formula  symmetry  system  functional  remark  result
monoclinic HfO<sub>2</sub>  #14  carbon–tin complex (C<sub>O</sub>–Sn<sub>Hf</sub>), charge +4, at a 3-fold site of O, C1 symmetry, local vibrational mode: the 3rd highest of 3, mostly of atoms other than the defect's C  DFT (r2SCAN)  -  kinetic energy distribution (KED) fraction for the more strongly contributing of 2 O atoms located 1.30 Å from the defect C 0.37; fraction of the mode's kinetic energy on an O atom 1.30 Å from the defect's C (smaller fraction of 2 such atoms) 0.36; modal KE fraction (O neighbour, 1.27 Å from defect C) 0.26
dissociation of CO<sub>2</sub>* into CO* and O* on the Si-terminated (112) surface of tetragonal MoSi<sub>2</sub> precovered with 7.3 O atoms/nm²  -  slab area 1.24 × 10⁻¹⁴ cm² per cell  r2SCAN+rVV10//rev-vdW-DF2  the same calculation in rev-vdW-DF2 missed its lab check on clean surfaces' barriers; the surface itself rearranges; the layer rearranges into a lower form than its reference; the layer has a lower arrangement that the search missed; counts from the reactant's rearranged layer; the top may be too high, as its layer is in a higher form than the reactant's; may include a further rebuilding of the surface; only an estimate, as no saddle converged  E<sub>a</sub> from the adsorbed reactant 1.13 eV; activation barrier for the back reaction starting from separately adsorbed products 2.14 eV
adsorbate-free (111) surface of CoSi<sub>2</sub> with Si/Co/Si as its top three atomic layers  -  Cl atom (bonded to Si and Co of the surface) of reacted Si2Cl6 (split into Cl5Si2 (on Co) and Cl (on Co and Si)), θ = 0.91 nm⁻²  r2SCAN+rVV10  other products may be lower  adsorbate–surface Cl–Si bond length 2.17 angstrom; adsorbate–surface Cl–Co bond length 2.35 angstrom; Δz above the uppermost heavy atom of the adsorbate-free surface 1.7 angstrom
HfN  #225  vacancy-assisted molybdenum migration, occupying the Hf lattice site, associated with a missing Hf atom  optB86b-vdW on r2SCAN geometries  not checked against measurements; activation energies built on it missed their lab check  E<sub>m</sub> (3D) 4.35 eV; energy of the highest solute–vacancy exchange transition state above the lowest-energy solute–vacancy pair 4.35 eV
amorphous Al2O3 with 7.2 OH per nm²  -  reaction Mo(CO)6 → Mo(CO)5* + CO at a full inhibitor layer of 1,3-dimethylimidazol-2-ylidene (bound by IMe → IMe*; 0.9 per nm²), 1.11 nm² cell  r2SCAN+rVV10  not checked against measurements; one patch of a glass that a learned potential made; the slab has a lower form  E<sub>TS</sub> relative to the separated reactants 0.24 eV; activation barrier relative to the adsorbed state 1.11 eV; ΔE<sub>r</sub> for forming the adsorbed products from the non-interacting reactants -0.39 eV; overall reaction energy, separated reactants to separated products -0.17 eV
2×1-reconstructed Si(001), otherwise H-terminated  -  reaction Si3H8(g) → SiH(SiH3)2* + H* (dissociative adsorption; SiH(SiH3)2 goes to the Ge atom and H to the Si atom) at the two atoms of one dimer (bare Si and bare Ge), slab model with a 2.36 nm² lateral cell  r2SCAN+rVV10  -  zero-point energy correction to the activation energy from the adsorbed state -0.03 eV; zero-point energy correction to the transition-state energy relative to the separated reactants 0.00 eV; zero-point vibrational contribution to ΔE<sub>ads</sub> in the pre-reaction state 0.03 eV; ZPE correction to the reaction energy, separated reactants → product 0.05 eV
reorganized amorphous SiO<sub>2</sub> surface with free OH sites after HF adsorption to a coverage of 4.1 nm⁻²  -  reaction HF(g) → HF(surface, split or whole), periodic surface cell, 1.45 nm² in area  r2SCAN+rVV10  not checked against measurements; a rebuilt layer, which a real surface needn't reach; its edge-sharing tetrahedra may be unusually reactive; one patch of a glass that a learned potential made  coverage-averaged reaction energy, 0 → this coverage -1.43 eV; coverage-averaged reaction energy, 2.8 nm⁻² → this coverage -0.85 eV
an isolated pair of neutral Sc and Xe atoms  -  lowest electronic state found  scalar-relativistic r2SCAN  -  energy of the second-lowest electron configuration found relative to the lowest at r = 3.5 Å 0.08 eV; energy of the second-lowest electron configuration found relative to the lowest at r = 3.75 Å 0.05 eV
monoclinic Hf<sub>0.5</sub>Zr<sub>0.5</sub>O<sub>2</sub>, space group P21/c, with Ge substituted on 9.38% of the cation sublattice  -  fully relaxed Zr<sub>15</sub>Hf<sub>14</sub>Ge<sub>3</sub>O<sub>64</sub> supercell, one special quasi-random structure  r2SCAN+rVV10  not checked against measurements  one third of the trace of the optical dielectric tensor 4.67
gas-phase dissociation ZrEt4 → ZrEt3 + C2H5  -  -  PBE0-D3(BJ)//ωB97X-D3(BJ)  not checked against measurements  BDE at 0 K 2.83 eV
TiN  #225  [010] step on the (100) surface, unreconstructed, monatomic step, from vicinal (201), terrace width 4.2 Å  DFT (PBEsol)  -  reduction in step energy per period due to relaxation 349 meV; additional missing neighbours per period along the step compared with the terraces (within 2.53 Å) 2; step-edge repeat length 4.21 angstrom; height difference between adjacent terraces 2.11 angstrom
reaction Mo((CH3)3CN)2(N(CH3)2)2* → Mo((CH3)3CN)(N(CH3)2)2* + (CH3)3CN* on Mo(110) precovered with 9.1 H per nm²  -  slab area 1.75 × 10⁻¹⁴ cm² per cell  harmonic transition-state theory on RPBE//rev-vdW-DF2  may be too fast, as any rise to the separated fragments isn't counted; the reactant is unbound in this method, so this means little  log10 of the forward rate coefficient in s⁻¹ at 200 °C 8.7; log10 of the forward rate coefficient in s⁻¹ at 300 °C 9.6; log10 of the forward rate coefficient in s⁻¹ at 400 °C 10.2
antipolar orthorhombic (Pbca) ZrO<sub>2</sub> doped with 3.12 cat.% Sr, charge-compensated by oxygen vacancies on 1.56% of the O sites  -  on a (001) polar-phase template at -2% epitaxial strain, in its own energetically favored orientation, one Zr<sub>31</sub>SrO<sub>63</sub> quasirandom configuration  r2SCAN+rVV10  not checked against measurements  film energy relative to the polar orthorhombic phase (Pca2_1) film -43.0 meV per formula unit
adsorbed TiCl<sub>4</sub> on the silicon-terminated (111) surface of C54-phase TiSi<sub>2</sub> already bearing 5.9 chlorine adatoms per square nanometer  -  slab area 1.36 × 10⁻¹⁴ cm² per cell  rev-vdW-DF2  the surface itself rearranges; the layer rearranges into a higher form than its reference, and a lower one may exist  q<sub>ads</sub> (Bader) -0.81 e; adsorption-induced work function change 0.04 eV; top harmonic vibrational frequency of the adsorbed species 413 1/cm
interstitial H atom near the interface of Al<sub>2</sub>O<sub>3</sub> with Al<sub>0.25</sub>Ga<sub>0.75</sub>N(0001)  -  2.4 Å into the amorphous Al2O3 from interface 1, the Ga face, (0001), of Al0.25Ga0.75N against Al2O3, bonded to 1 O at charge +1, bonded to 3 Al at charge -1, Fermi level at the VBM of Al0.25Ga0.75N, against H2 molecules  HISS  one site in one model; not checked against measurements  defect formation energy in charge state 0 2.45 eV; defect formation energy in charge state -1 4.12 eV
C  #227  shear plane (001), shear direction [100], remaining stresses zero  DFT (r2SCAN)  -  C–C distance for the most elongated C–C neighbor pair under 17.5% shear strain 1.647 angstrom; C–C distance for the most elongated C–C neighbor pair under 21% shear strain 1.674 angstrom; C–C distance for the most elongated C–C neighbor pair under 24.5% shear strain 1.703 angstrom; C–C distance for the most elongated C–C neighbor pair under 28% shear strain 1.736 angstrom
antipolar o-HfO<sub>2</sub> (Pbca) containing 6.25% Gd and 3.12% Ce on a cation basis plus compensating V_O on 1.56% of the O sublattice  -  fully relaxed Hf<sub>29</sub>Gd<sub>2</sub>CeO<sub>63</sub> supercell, one special quasi-random structure  DFT (PBEsol)  not checked against measurements  shortest lattice parameter of the pseudocubic cell 5.035 angstrom; intermediate axis length of the pseudocubic unit cell 5.099 angstrom; longest edge of the pseudocubic cell 5.241 angstrom
amorphous indium-gallium oxide (1:1 In:Ga)  -  O atom (bonded to 2 In and 1 Ga at 1.88 to 2.16 Å), quenched structure 2, no defects  DFT (r2SCAN)  such values missed their lab check; a learned potential made the glass  oxygen-17 quadrupolar coupling C_Q 4.02 MHz; electric field gradient asymmetry parameter 0.20
GaP  F-43m  in tension along [100], other stresses relaxed  DFT (PBEsol)  not checked against measurements  engineering tensile strain at peak stress 30 %
Er-substituted wurtzite GaN (4.17% cation-site substitution)  -  σ = 0, Ga<sub>46</sub>Er<sub>2</sub>N<sub>48</sub> SQS (one configuration), homogeneous P reversal, wurtzite → h-BN-like → inverted wurtzite  HSE06 on r2SCAN+rVV10 geometries  4f levels left out  theoretical VBM–CBM gap (at the transition state) 2.65 eV
HCl on GaN(0001) terminated by a 3:1 mix of OH and H<sub>2</sub>O on the top Ga atoms  -  coverage 0.95 per nm², reacted: split into Cl (unbound) and H (on O), 1 Cl-H bond opened  ωB97M-V//r2SCAN+rVV10  not checked against measurements; the slab has an unscreened polarization field; the surface is metastable, as it has a lower form; other products may be lower  reactive adsorption energy relative to the gas-phase molecule (negative = exothermic) -0.78 eV
ZnMe2 adsorbed on Si(100)-(2×1), with one H on each dimer atom  -  coverage 0.85 per nm², reacted: split into ZnCH3 (on Si) and CH3 (on Si), 1 Zn-C bond opened  RPBE-D3//r2SCAN+rVV10  not checked against measurements; other products may be lower  reactive adsorption energy relative to the gas-phase molecule (negative = exothermic) -0.52 eV
amorphous Si<sub>3</sub>N<sub>4</sub> with surface densities of 4.3 NH<sub>2</sub> and 4.3 NH per nm²  -  H2 adsorbed on a full inhibitor layer of CF3COOH (bound by CF3COOH + NH2* → C2O2F3* + NH3; 3.4 per nm²), surface cell area 1.16 nm², p = 10 Pa  transition-state theory on rev-vdW-DF2//r2SCAN+rVV10  r2SCAN+rVV10 missed its lab check on layers' densities and losses; one patch of a glass that a learned potential made; the slab has a lower form  log₁₀ of the equilibrium fractional surface coverage of the undissociated molecule at 250 °C, reactions excluded -7.2
Al3Zr  Pm-3m  interstitial N  RPBE  not checked against measurements  defect formation energy relative to the lowest-energy N site at the Al-rich limit where a native defect becomes spontaneous 0.33 eV; defect formation energy relative to the lowest-energy N site at the Zr-rich limit where a native defect becomes spontaneous 0.18 eV; ΔE<sub>f</sub> relative to the most stable N site (midpoint chemical potentials) 0.00 eV
gas-phase dissociative electron attachment e⁻ + Ni(C2Me2)(CO)2 → Ni(C2Me2)(CO)⁻ + CO  -  C2Me2: 2-butyne  B2GP-PLYP-D3(BJ)//ωB97X-D3(BJ)  not checked against measurements; the double hybrid and the other functionals disagree; spin-contaminated  0 K thermochemical limit for the reaction 2.31 eV
defect complex of an oxygen vacancy and an added fluorine atom near the a-SiO<sub>2</sub>/a-InGaZnO<sub>4</sub> heterointerface (model 2)  -  6.6 Å into the a-InGaZnO<sub>4</sub> from interface 1  DFT (r2SCAN)  one site in one model; a nearby site is lower; a lower state of another sort isn't counted; a lower structure may be missing; not checked against measurements  F binding energy with E<sub>F</sub> at the valence band edge of a-InGaZnO<sub>4</sub> (free-atom reference, positive = bound) 4.84 eV; energy required to remove the F atom to a free atom, with the Fermi level at midgap of amorphous InGaZnO<sub>4</sub> 5.59 eV
[Fe(C<sub>2</sub>H<sub>5</sub>N<sub>4</sub>)(OH)(H<sub>2</sub>O)<sub>4</sub>]3+ in water  -  octahedral, sextet, ligand bound by 1 ring N, protonated at ring N ×2; ligand, in any protonation state: 3-amino-1,2,4-triazole  B3LYP-D4/C-PCM with no outer waters  -  d(Fe–N_ring) 2.107 angstrom; Fe–OH bond length 1.837 angstrom; distance from Fe to the nearest coordinated water oxygen 2.088 angstrom; longest Fe–OH2 bond length 2.170 angstrom
amorphous Al2O3 on amorphous InGa3Zn2O8  -  model's 2 O atoms bonded to two Al and one In in the amorphous Al2O3 in a stack  PBEsol on HSE06 geometries  atoms' shifts narrowly missed their lab check; one small model of the interface; includes this model's interface dipole  average initial-state binding-energy shift ΔE<sub>B</sub> of the O 1s level from its mean in the interior of the amorphous InGa<sub>3</sub>Zn<sub>2</sub>O<sub>8</sub> -0.71 eV; min. initial-state O 1s CLS (vs. a-InGa<sub>3</sub>Zn<sub>2</sub>O<sub>8</sub> interior average) -0.75 eV; highest initial-state O 1s CLS from the average line in the interior of the amorphous InGa<sub>3</sub>Zn<sub>2</sub>O<sub>8</sub> -0.67 eV
fluorine-on-oxygen substitutional defect in InGaZnO<sub>4</sub> (amorphous, 270 K/ps cooling)  -  first shell of the O site before the defect is introduced: Ga at 1.82 Å, In at 2.14 and 2.32 Å  HISS  a learned potential made the glass; not checked against measurements; one site in one model  charge-state transition level (1-/1+) under the CBM -0.44 eV
a-InGaZnO (In:Ga:Zn = 5:1:3)  -  O atom (neighbours Zn at 2.00 Å (which has 4 O), In at 2.17 Å (6 O), In at 2.17 Å (5 O), In at 2.20 Å (5 O); 2.75 Å from the defect) at an O vacancy (charge +2; the missing O was bonded to 3 In and 1 Zn; nearest metals In at 2.3 Å, In at 2.3 Å, Zn at 2.6 Å, In at 2.6 Å and In at 3.7 Å), 1 eV smearing, energy calibration from the experimental ZnO peak position  r2SCAN with half a core hole  such values missed their lab check; a learned potential made the glass  photon energy at which the O K-edge absorption cross section first reaches 0.25 Mb 530.84 eV; center of mass of the O K-edge XAS spectrum between 528 and 548 eV 538.62 eV; O K-edge XAS peak position (1st of 3 peaks) 532.7 eV; absorption peak position E<sub>peak</sub> at the O K edge (peak 2 of 3) 537.2 eV; energy position of peak 3 of 3 in the O K-edge absorption spectrum 541.7 eV
gas-phase dissociation Mg(allyl)2⁺ → Mg(allyl) + allyl⁺  -  -  ωB97M-V//ωB97X-D3(BJ)  not checked against measurements  energy change on dissociation at 0 K 3.08 eV
gaseous Zn(NMe2)⁺  -  triplet, cation of: (dimethylamido)zinc  ωB97M-V//ωB97X-D3(BJ)  the singlet is spin-contaminated, so the true gap is probably about twice this  ΔE(triplet → singlet) excluding zero-point energy 0.12 eV